Calculated properties

(111) facet of SrF₂, reaction Sr* + 2 F* + CO(g) → Sr vacancy + SrF2(CO)(g) at a top Sr atom (originally bonded to 7 F), 1.29 nm² cell; RPBE//r2SCAN+rVV10 (remark: not checked against measurements); energy of the overall reaction per atom removed: 4.85 eV
alpha-aluminium oxide (No. 167), yttrium–germanium defect pair (Y_{Al}–Ge_{Al}), in its lowest form at each charge; HSE06 (remark: not checked against measurements); ΔEf (q = -1, EF = E_VBM) at a hydrostatic volume change ΔV/V0 = -1.5%: 594 meV; ΔEf (q = -1, EF = E_VBM) at a hydrostatic volume change ΔV/V0 = +1.5%: -586 meV; ΔE_form (-2% biaxial strain, (001) plane, q = -1, EF at VBM): 1627 meV; ΔE_form (+2% biaxial strain, (001) plane, q = -1, EF at VBM): -1770 meV; ΔE_form (-1% strain, uniaxial stress ∥ [100], q = -1, EF at VBM, most stable orientation): 260 meV; ΔE_form (+1% strain, uniaxial stress ∥ [100], q = -1, EF at VBM, most stable orientation): -333 meV
reaction Mo(PhMe)2* → Mo(PhMe)* + PhMe* on Mo(110) precovered with 9.1 H per nm², 1.75 nm² cell; harmonic transition-state theory on optB88-vdW//rev-vdW-DF2 (remark: the same calculation in rev-vdW-DF2 missed its lab check on clean surfaces' barriers; the path may rise further; any barrier to entering the layer is left out; only an estimate, as no saddle converged; may be too fast, as any rise to the separated fragments isn't counted); decadic logarithm of the reactive sticking coefficient at 300 °C in the absence of blocking by the layer: 0.0
ordered Hf₀.₅Zr₀.₅O₂ (No. 7), yttrium–lanthanum defect pair (Y_{Zr}–La_{Zr}), polar orthorhombic phase, Hf and Zr in alternate (001) planes, charge -1, spin 1/2, about C1 symmetry, nucleus: Hf with 7 O at 2.03 to 2.26 Å, 2.06 Å from the atom with the most spin; DD-PBE0 on HSE06 geometries (remark: this charge is never the stable one; the isotropic part lacks core polarization); ¹⁷⁷Hf Fermi contact hyperfine interaction: -24.4 MHz; ¹⁷⁷Hf anisotropic hyperfine parameter b (A∥ = a + 2b): -0.75 MHz
aqueous reduction reaction [Cu(H₂PO₂)(H₂O)₅]⁺ + e⁻ ⟶ [Cu(H₂PO₂)(H₂O)₂] + 3 H₂O, ligand, in any protonation state: hypophosphite; ωB97M-V/C-PCM//B3LYP-D4 with no outer waters and a literature proton hydration energy (remark: the same calculation in ωB97M-V/SMD missed its lab check); standard reduction potential E° versus the standard hydrogen electrode: 0.65 V
gaseous ZnMe(tBu), name: (tert-butyl)(methyl)zinc; binary-encounter-Bethe (BEB) theory on Hartree-Fock orbitals with an ωB97M-V threshold (remark: this method missed its lab check); maximum total electron ionization cross section σ_max: 16.8 Å²
Al₂O₃ on (001) silicon, Al atom (bonded to 3 O at 1.81 to 1.96 Å and 1 Al at 2.66 Å; 1.3 Å from the defect's centre; 4.6 Å into the amorphous Al2O3 from the interface) at an O vacancy (charge 0; 3.8 Å into the amorphous Al2O3 from the interface) in a stack; HSE06 ΔSCF (remark: atoms' shifts narrowly missed their lab check; one small model of the interface; includes a wider rearrangement of the stack; the frozen core made Al's shifts 12% off in test molecules); Al 2p core-electron binding energy shift (ΔCEBE), zeroed at the interior average of the amorphous Al₂O₃ film without the defect: -0.71 eV
diffusion of the interstitial B along the (211) twin boundary in θ-CuAl2; PBEsol (remark: not checked against measurements); activation energy for migration along [011̄]: 1.31 eV; in-plane migration barrier perpendicular to [011̄]: 1.31 eV; lowest-direction migration energy relative to bulk: 1.04 eV; migration barrier in the easiest direction minus the bulk's, plus the segregation energy: 0.40 eV
alpha-quartz silicon dioxide, tin–germanium defect pair (Sn_{Si}–Ge_{Si}), charge -1, spin 1/2, about C1 symmetry, nucleus: O with 1 Si at 1.59 Å and 1 Sn at 1.97 Å, 1.97 Å from the atom with the most spin; HSE06 (remark: a lower, rearranged state exists); local p-channel spin population (PAW-sphere projection): 0.025 electrons
β-Si3N4 (P63/m), Hf on Si's site next to P on Si's site, charge 0, spin 1/2, about C1 symmetry, nucleus: N with 3 Si at 1.73 to 1.76 Å, 3.17 Å from the atom with the most spin; HSE06 (remark: this charge is never the stable one); nitrogen-14 hyperfine interaction tensor eigenvalue closest to zero: 36.0 MHz; principal component of A(¹⁴N) with the second-largest magnitude: 36.2 MHz; ¹⁴N hyperfine A-tensor eigenvalue with the largest absolute value: 42.5 MHz; core-polarization contribution to the ¹⁴N isotropic hyperfine coupling constant: -1.29 MHz
adsorbate-free monoclinic HfO₂(1̄11), band of the symmetric C-H stretch of CH3 bonded to N (the lower in wavenumber of 2 such; 2 modes per cell) at the reacting site after the step SiMe2(NMe2)2 → SiMe2(NMe2)* + NMe2*, 1.3 nm² cell; r2SCAN+rVV10 (remark: not checked against measurements; the product may have lower forms); out-of-plane IR intensity per cell: 97 km/mol
adsorbed Mo(PF₃)₆ on the Mo–Si-terminated t-MoSi₂(110) surface (t = tetragonal); optB88-vdW//rev-vdW-DF2 (remark: the same calculation in rev-vdW-DF2 missed its lab check); binding energy to the surface (negative if bound): -0.79 eV; formation energy relative to Mo(s), HF(g), PH₃(g) and H₂(g): -13.19 eV
amorphous In-Ga-Zn oxide (In:Ga:Zn = 2:1:3), Zn atom (bonded to 4 O; to 5 O without the defect; 3.98 Å from the defect) at an O vacancy holding two H (charge 0; as two H on metals; the missing O was bonded to 1 Ga and 3 Zn; nearest metals Zn at 1.9 Å, Zn at 2.0 Å, Zn at 2.5 Å, Ga at 3.2 Å and Zn at 3.3 Å); HSE06 on r2SCAN geometries (remark: such values missed their lab check; a learned potential made the glass); C_Q(⁶⁷Zn): -19.5 MHz
2H-WSe₂ (P63/mmc) with a substitutional O_Se density of 3.2×10²⁰ cm⁻³ (1% of the Se sublattice), bulk layered crystal, periodic array of neutral dopants, at the undoped r2SCAN+rVV10 lattice, no spin-orbit coupling; LAK on r2SCAN+rVV10 geometries (remark: not checked against measurements); electron–dopant scattering potential (rms matrix element × cell volume) for states 0.76 Å⁻¹ apart and 0.01 eV from the band edge: 9 eV Å³
reaction [Zr(C₆H₆O₇)(H₂O)₅]²⁺ ⇌ [Zr(C₆H₅O₇)(H₂O)₅]⁺ + H⁺ in aqueous solution, ligand, in any protonation state: citrate; PBE0-D3(BJ)/SMD//B3LYP-D4 with no outer waters and a literature proton hydration energy (remark: the same calculation in ωB97M-V/SMD missed its lab check; the method's mean absolute error on like measurements is 4.1 log units); negative base-10 logarithm of the acid dissociation constant at 25 °C: -2.1
an O vacancy near the interface of HfO2/SiO2 on Si(001) (model 2), 1.0 Å into the amorphous SiO2 from interface 1, the upper (001) face of Si against SiO2; r2SCAN (remark: one site in one model; shallow levels aren't counted); stable charge state throughout the Si band gap: 0.00 e